Simulation summary

Task: estimate the r2SCAN meta-GGA result for Nb solute at the (112̄1)[11̄00] symmetrical tilt grain boundary in hcp Ru (solute at its minimum-energy site, area per solute 0.84 nm²).
Answer: minimum Nb-Ru distance from the solute 2.58 angstrom, Bader charge on the Nb solute atom 1.31 e and Voronoi volume VV of solute Nb 14.3 Å3